1. C2MgN4Zn (space group P2/m, No. 10): LDA mixing enthalpy with respect to R-3m MgCN2 and R-3m ZnCN2 1.440 meV atom⁻¹